Simulation summary

| Crystal | Symmetry | System | Functional | Remark | Smallest-magnitude principal value of the ⁴⁵Sc hyperfine tensor [MHz] | Intermediate-magnitude principal value of the ⁴⁵Sc hyperfine tensor [MHz] | ⁴⁵Sc A-tensor principal component of largest magnitude [MHz] | Core-polarization contribution to the ⁴⁵Sc isotropic hyperfine coupling constant [MHz] |
|---|---|---|---|---|---|---|---|---|
| wurtzite GaN | P6₃mc | (Mn_Ga + Sc_Ga) complex, charge -1, spin 5/2, about Cs symmetry, nucleus: Sc with 4 N at 2.02 to 2.07 Å, part of the defect, 3.2 Å from the atom with the most spin | HSE06 | transition-metal guests' couplings missed their lab check | 0.15 | -0.72 | 1.12 | -0.58 |
| wurtzite AlN | P6₃mc | (Hf_Al + Sc_Al) complex, charge -1, spin 1, about Cs symmetry, nucleus: Sc with 4 N at 2.09 to 2.15 Å, part of the defect, 2.79 Å from the atom with the most spin | HSE06 | transition-metal guests' couplings missed their lab check; the orbital term is left out, and may be large | -5.23 | 6.82 | 26.1 | -34.9 |